Calculated properties

[MS-PBEl] ScNb2Mn3 [P4/mmm, no. 123] (remark: doubtful: it relaxed to a cell whose proportions differ from the given one's by over 8%): theoretical band gap = 0.00 eV
[MACE-MPA-0 (machine-learned potential)] NaGaPbO4 [I-4, no. 82]: lowest optical phonon at the zone centre (negative if imaginary) = 122.5 cm⁻¹
[rev-vdW-DF2] Cr2Ni5Pt [I4/mmm, no. 139] (remark: doubtful: it includes the strain energy of another functional's geometry): energy of mixing from CrPt3 and CrNi3 in the Pm-3m structure = -4.947 meV/atom
[AM05] YCuOSe [P4/nmm, no. 129], at 5 gigapascals: volume = 15.1 Å³/atom
[HSE06 hybrid DFT] Ag2ZnSiO4 [Pc, no. 7], under uniaxial strain of +1% in the [001] direction (remark: without LO-TO splitting): highest zone-center phonon frequency = 929 cm-1
[DFT (PBEsol)] Rb2AuAgS2 [C2/m, no. 12]: lowest optical phonon at the zone centre (negative if imaginary) = 27.11 cm⁻¹, mean electronic relative permittivity = 4.580, long-wavelength refractive index (mean over directions) = 2.140
[DFT-LDA] Sb2S5 [C2/c, no. 15]: lowest optical phonon at the zone centre (negative if imaginary) = 36.13 cm⁻¹
[BLYP] TiTa3Zr2N6 [R32, no. 155]: density of states within about 0.4 eV of the Fermi level = 0.422 states/eV per atom